Calculated properties

ωB97M-V//r2SCAN+rVV10 run on hydroxylated HfO₂ (monoclinic) (001), 7.6 bridging OH/nm^2, reaction O-H* + Ta(NtBu)(NEt2)3 → O-Ta(NtBu)(NEt2)2* + HNEt2 (first ligand exchange), lateral cell area of 1.06 nm² (remark: r2SCAN+rVV10 missed its lab check on barriers; a lower path may exist; the path ends above the lowest product, and the step's own rise may be far lower) finished: overall barrier height, largest energy difference between any state and a later, higher one, counting desorption = 1.30 eV
PBE0-D3(BJ) on r2SCAN+rVV10 geometries run on La₂Si₂O₇ in non-crystalline form, reaction Si-O + NH3 → Si-NH2 + H-O of one molecule with one Si-O bond, scission of one typical 1.61 Å bond, first shell of attacked Si: 4 O, of departing O: 1 Si + 2 La, O-centered angles involving this bond 95° and 139° (remark: barely checked against measurements; a learned potential made the glass; other bonds change too; probably about 0.2 eV too low, to judge by coupled cluster on molecules; the search is unsure in glasses with a metal; the attacked bond doesn't fully break) finished: saddle-point energy (isolated molecule + pristine glass taken as zero) = 2.19 eV
r2SCAN run on amorphous In-Ga-Zn oxide (In:Ga:Zn = 2:1:2), In atom (bonded to 4 O and 1 H; to 5 O without the defect; 1.77 Å from the defect) at interstitial H (charge -1; as H on metal; nearest metals Ga at 1.7 Å, In at 1.8 Å, Zn at 3.0 Å, In at 3.0 Å and Zn at 3.1 Å) (remark: such values missed their lab check, which had only other elements; a learned potential made the glass; usually not the lowest form at this charge; includes a lasting rearrangement of the glass) finished: ¹¹⁵In quadrupolar coupling constant C_Q = 309 MHz, EFG asymmetry parameter η = 0.76
HSE06 run on H interstitial in 1:1:1 (In:Ga:Mg) amorphous In-Ga-Mg oxide, averaged over samples, Fermi level at E_C, chemical potential from ½H₂ (remark: a learned potential made the glass; the activation energy is too high, to judge by measurements on In-Ga-Zn oxides) finished: E_form,min + E_mig (long-range), charge +1 = 0.71 eV
PBEsol run on α-cristobalite SiO₂(101) slab bearing 4.9 single silanols (≡Si-OH) per square nanometer of surface, band of the Hf-N stretch of N bonded to two C and Hf (mixed with the skeletal bend at N bonded to two C and Hf; rock of CH3 bonded to N; 2 modes per cell) at the reacting site after the step Ge-O-H* + Hf(NMe2)4 → Ge-O-Hf(NMe2)3* + HNMe2 (earlier: GeCl4 binds at O-H and loses Cl as HCl, then H2O replaces the grafted group's Cl with OH, releasing HCl (three times)), A_cell = 1.6 nm² (remark: not checked against measurements; the product may have lower forms) finished: infrared intensity per cell for polarization perpendicular to the surface = 1.7 km/mol
DLPNO-CCSD(T)/CBS//B3LYP-D4 plus ωB97M-V/SMD solvation run on Si-H bond of Si(SiH₃)(OH)₂-H, a model cluster for silicon, oxidized by aqueous H₂O₂ in the presence of HCl, stepwise oxidation mechanism, with 3 additional explicit waters, etchant as a preformed complex at 1 M (remark: this method missed its lab check) finished: Gibbs free energy of the reactant complex relative to the separated reactants at 25 °C = 12.2 kJ/mol, first transition-state Gibbs energy referenced to infinitely separated reactants (silicon–oxygen bond formation and 2 hydrogen transfers, 25 °C) = 66.7 kJ/mol, ΔG_IM relative to the sum of the isolated reactants (adduct intermediate, T = 25 °C) = 47.1 kJ/mol, Gibbs energy of TS II relative to the separated reactants, H–O bond formation, Si–H bond cleavage, O–O bond cleavage and 2 H transfers, 25 °C = 104.2 kJ/mol, Gibbs free energy of the product complex relative to the separated reactants at 25 °C = -458.7 kJ/mol
PBEsol ΔSCF on r2SCAN geometries run on B1 MgO, B_Mg-B_Mg pair, charge +2, atom: B with 3 O at 1.38 to 1.41 Å and 3 Mg at 2.40 to 2.43 Å, part of the defect (remark: such values missed their lab check, which had only other elements) finished: ΔE_B(B 1s) relative to B_Mg (q = +1) = 0.02 eV
r2SCAN + harmonic transition-state theory run on IrO2 [P42/mnm], I migration by the interstitial mechanism, in the fastest direction, along [001], under 1 bar each of HI and H2, as if the solution stayed dilute and no compound formed (remark: not checked against measurements; the small cell strains the interstitial, raising its energy; in at least one functional the barrier is too small to resolve; reaching this path from the most stable site may cost more) finished: log₁₀[Φ/(atoms m⁻¹ s⁻¹)] at 100 °C = -105.7, log₁₀[Φ/(atoms m⁻¹ s⁻¹)] at 400 °C = -51.3, log₁₀[Φ/(atoms m⁻¹ s⁻¹)] at 800 °C = -26.1
r2SCAN molecular dynamics run on copper (110) (clean starting surface, added nitrogen coverage 8.4 nm⁻²), recoil ejection of N from the surface, single recoil event of 6.308 eV, outermost N knocked outward at 0° to the surface normal, 4 N-Cu bonds to the substrate, 0.72 nm² supercell at 0 K finished: magnetic moment from the spin density inside the N's atomic spheres at a simulation time of 81.39 fs = 1.91 Bohr magnetons
r2SCAN run on In-Ga-O in the amorphous phase (In:Ga at. ratio 1:5), O atom (bonded to 2 In and 1 Ga; to 1 In and 2 Ga without the defect; 2.95 Å from the defect) at an O vacancy (charge 0; the missing O was bonded to 1 In and 2 Ga; nearest metals Ga at 1.4 Å, In at 2.0 Å, Ga at 2.7 Å, Ga at 2.9 Å and Ga at 3.3 Å) (remark: not checked against measurements; a learned potential made the glass; with the core hole its sign may differ) finished: initial-state O 1s binding energy relative to the average for oxygen in the defect-free film = -0.06 eV, initial-state ΔBE(O 1s) vs. the same atom without the defect = 0.41 eV
rev-vdW-DF2 run on subsurface nitrogen occupying an interstitial position in Si-terminated NbSi₂(10-12), N coverage of 1.0 atoms/nm², most favorable site 2.15 to 4.3 Å beneath the surface finished: maximum displacement of the host atoms = 0.42 Å, host-lattice strain energy = 1.30 eV
PBE0-D3(BJ)/SMD//B3LYP-D4 run on rupture of the silicon–carbon bond of the low-k organosilicate model compound Si(OSiH₃)₂(OH)-CH₃ by H₃PO₄ in an aqueous medium, direct reaction in 1 M etchant without forming an adduct, 3 extra explicit solvent waters (remark: this method missed its lab check; the change with temperature is unreliable) finished: log10 of the reaction rate per bond in 1/s from the Eyring equation at 80 °C with 1 M etchant = -16.1, log10 of the reaction rate per bond in 1/s from the Eyring equation at 160 °C with 1 M etchant = -13.0
harmonic transition-state theory on RPBE//rev-vdW-DF2 run on reaction Ru(Me-amd)2(CO)2* → Ru(Me-amd)2(CO)* + CO* on Ru(10-15) precovered with 10.6 B per nm², 1.69 nm² cell, Me-amd: N,N'-dimethylacetamidinate (remark: the barrier may be far too high, as the path may not begin at the reactant's lowest pose; the saddle has no imaginary mode on a rigid slab; the surface itself rearranges; the search may have missed a lower arrangement of the layer; may be too fast, as any rise to the separated fragments isn't counted) finished: log10 of the reactive uptake coefficient per gas-surface collision at T = 300 °C = -7.6
RPBE//rev-vdW-DF2 run on reaction Si3H8* → SiH3SiH2* + SiH3* on Ni/Si-terminated NiSi(111) precovered with 1.9 dmap per nm², 1.54 nm² cell, dmap: 1-dimethylamino-2-propoxide (remark: not checked against measurements; an adsorbed state may be short-lived; it may split as it lands; the layer has a lower arrangement that the search missed) finished: reaction energy with each species adsorbed separately = -0.71 eV
r2SCAN+rVV10 run on fivefold-coordinated site on the α-AlF₃ (01-12) surface, ligand transfer F* + TiCl4 → Cl* + TiFCl3, which hands Cl to a top Al atom (originally bonded to 5 F; already with 1 Cl in place of as many F), A = 1.92 nm² per surface cell (remark: other bonds change too; the ligand ends on another atom) finished: difference in zero-point vibrational energy between the separated products and the separated reactants = -0.01 eV
r2SCAN run on wurtzite GaN [P6₃mc], Mg_Ga-Fᵢ pair, charge 0, Cs symmetry, local vibrational mode: the 5th highest of 6, in a phonon gap finished: squared amplitude of the normalised mass-weighted eigenvector on one N atom at a distance of 1.98 Å from the defect Mg = 0.05, angle between the c axis and the displacement of the defect Mg atom = 89 °
r2SCAN+rVV10 run on otherwise H-covered Si(001)-2×1, band of the antisymmetric Ge-H stretch of GeH2 bonded to Ge and Si (one mode per cell) at the reacting site after the step Ge2H6(g) → Ge2H5* + H* (at the two atoms of one dimer (bare Si and bare Si)), 2.4 nm² cell (remark: not checked against measurements; the product may have lower forms) finished: infrared intensity per cell for polarization perpendicular to the surface = 20 km/mol
LAK on r2SCAN geometries run on In-Ga-O in the amorphous phase (In:Ga at. ratio 2:1), O atom (bonded to 2 In and 1 Ga; 2.88 Å from the defect) at interstitial H (charge -1; as H on metal; nearest metals In at 1.9 Å, In at 2.0 Å, In at 2.3 Å, Ga at 3.2 Å and In at 3.3 Å) (remark: such values missed their lab check; a learned potential made the glass; usually not the lowest form at this charge) finished: C_Q (e²qQ/h) of ¹⁷O = 5.89 MHz
PBEsol on HSE06 geometries run on wurtzite AlN, C_N-Zn_Al pair, charge -1, spin 1/2, about C3v symmetry, nucleus: Al with 4 N at 1.89 to 1.93 Å, 2.86 Å from the atom with the most spin finished: ²⁷Al quadrupolar coupling constant = 3.94 MHz, net spin within the atom's Voronoi cell = 0.006 electrons
r2SCAN+rVV10 run on bare Si0.5Ge0.5(100), with buckled dimers (p(2×2)), C atom (bonded to 2 C and O) of intact adsorbed acetylacetone (enol), coverage 0.82 per nm² (remark: one random arrangement of the alloy) finished: C-C bond length (min) = 1.34 Å, largest bond length d(C–C) = 1.49 Å, C-O bond distance = 1.38 Å, height h above the top non-H atom of the adsorbate-free slab = 2.0 Å
rev-vdW-DF2 run on the reaction CH3CCH* → CH3C* + CH* on Co/Si-terminated CoSi2(110) (remark: not checked against measurements) finished: reaction energy with each species adsorbed separately = 0.36 eV
LAK on r2SCAN geometries run on In-Ga-O in the amorphous phase (In:Ga at. ratio 1:1), O atom (bonded to 4 In; 3.97 Å from the defect) at interstitial H (charge -1; as H on metal; nearest metals In at 1.8 Å, Ga at 2.9 Å, Ga at 3.0 Å, Ga at 3.2 Å and Ga at 3.3 Å) (remark: such values missed their lab check; a learned potential made the glass; usually not the lowest form at this charge) finished: C_Q (e²qQ/h) of ¹⁷O = -0.38 MHz
r2SCAN+rVV10 run on Al₃O₃N in non-crystalline form, reaction Al-O + HCl → Al-Cl + H-O of one molecule with one Al-O bond, at one 1.76 Å bond picked as typical, with the attacked Al bonded to 2 O and 2 N, and the leaving O to 3 Al at angles of 93° and 137° to the bond, with the molecule beside it, before it reacts (remark: a learned potential made the glass) finished: Al(attacked)–O(leaving) distance = 1.78 Å, d(Al–Cl) between the attacked atom and the Cl from the molecule = 2.74 Å, d(Cl_molecule–H_transferred) = 1.29 Å, distance d(O–H) between the leaving and transferred atoms = 2.15 Å
rev-vdW-DF2 run on elementary step CH₃NH₂* → CH₃* + NH₂* on the Al-terminated D0₂₃-ZrAl₃(110) slab (remark: this method missed its lab check) finished: activation energy from the adsorbed reactant = 1.73 eV, transition-state energy relative to the gas-phase reactant = 0.59 eV
r2SCAN run on In-Zn-O in the amorphous phase (In:Zn at. ratio 1:3), Zn atom (bonded to 4 O; 3.81 Å from the defect) at interstitial H (charge -1; as a hydroxyl; nearest metals In at 2.6 Å, Zn at 2.7 Å, In at 2.7 Å, Zn at 2.9 Å and Zn at 2.9 Å) (remark: such values missed their lab check; a learned potential made the glass; it may ionize in a larger cell; metals trap two of the electrons, and in HSE06 such forms are almost never as stable as charge +1; includes a lasting rearrangement of the glass) finished: ⁶⁷Zn quadrupole coupling C_Q (eQV_zz/h) = 21.9 MHz, EFG asymmetry parameter η = 0.20
DD-r2SCAN run on zinc-blende GaAs [F-43m], Cd on Ga's site, in its lowest form at each charge finished: isotropic elastic dipole in charge state -1 with the Fermi level at the VBM (positive for lattice expansion) = 4.5 eV
HSE06 run on sapphire (Al₂O₃), C_O-Ge_Al pair, charge +1, spin 1, about C1 symmetry, nucleus: Ge with 1 C at 1.86 Å and 5 O at 1.86 to 2.03 Å, part of the defect, 1.86 Å from the atom with the most spin (remark: the isotropic part lacks core polarization) finished: ⁷³Ge principal hyperfine coupling constant of smallest magnitude = 20.6 MHz, intermediate-magnitude principal value of the ⁷³Ge hyperfine tensor = 21.0 MHz, germanium-73 hyperfine interaction along the principal axis of strongest coupling = 22.2 MHz
LAK on r2SCAN geometries run on amorphous In-Ga-Zn oxide (In:Ga:Zn = 2:1:3), In atom (bonded to 5 O; to 6 O without the defect; 3.33 Å from the defect) at interstitial H (charge +1; as a hydroxyl; nearest metals In at 2.6 Å, Ga at 2.6 Å, In at 2.7 Å, In at 3.1 Å and In at 3.2 Å) (remark: such values missed their lab check, which had only other elements; a learned potential made the glass; includes a lasting rearrangement of the glass) finished: ¹¹⁵In quadrupolar coupling constant C_Q = -361 MHz
ωB97M-V/C-PCM//B3LYP-D4 run on aqueous F⁻ etching of the Si-N bond in the Si(NH₂)₂-NH segment of the cyclic silicon nitride model cluster Si(NH₂)₂NH(SiH₂NH)₃, extra explicit waters: 3, etchant: 1 M, mechanism: associative (remark: this method missed its lab check) finished: Gibbs energy ΔG of the Si–N bond-breaking transition state TS3 at 25 °C referenced to infinitely separated reactants = 84.2 kJ/mol, Gibbs free energy of the product complex relative to the separated reactants at 25 °C = 8.1 kJ/mol
RPBE//rev-vdW-DF2 run on elementary step *Al(CH₃)₃ + *RhCl(CO)₂ → *Al(CH₃)₃Cl + *Rh(CO)₂ on the Rh(100) surface (remark: this method puts whole depositions too far uphill) finished: reaction energy with each species adsorbed separately = 0.27 eV
PBEsol ΔSCF on r2SCAN geometries run on hexagonal La₂O₃ [P-3m1], Zr_La-Oᵢ pair, charge -1, atom: O with 1 Zr at 1.94 Å, 1 O at 2.42 Å and 3 La at 2.53 Å, part of the defect (remark: such values missed their lab check) finished: O 1s BE shift referenced to the mean over O sites in the pristine host = -0.39 eV
HSE06 on r2SCAN geometries run on interstitial Ir in amorphous MgAl₂O₄, charge 0 e, most stable site in each amorphous cell, cell-averaged (remark: not checked against measurements; a learned potential made the glass) finished: solution energy with a gas-phase Ir atom as reference = -1.99 eV